Computed values

Crystal, Symmetry, System, Theory, Remark, Result
cubic diamond (C), -, "substitutional Ni impurity (NiC), defect charge -2, total spin 1, approximate point group C3v", r²SCAN on HSE06 geometries, -, total carbon spin population 0.94 electrons; total nickel spin population 1.06 electrons
4H-SiC, -, "vanadium incorporated on the Si sublattice, 4H, charge -1, S = 1, quasi-cubic Si site, approx. C_3v symmetry", DD-PBE0 on HSE06 geometries, -, total carbon spin population 0.03 electrons; total silicon spin population 0.14 electrons; total vanadium spin population 1.83 electrons
monoclinic HfO₂, "P2₁/c, monoclinic", "C-Zr pair (CO–ZrHf), defect charge -1, S = 1/2, O position (4 × Hf, d_avg = 2.20 Å), ~C1 point symmetry", HSE, this charge is never the stable one, total carbon spin population 0.70 electrons; total hafnium spin population 0.09 electrons; total oxygen spin population 0.18 electrons; total zirconium spin population 0.03 electrons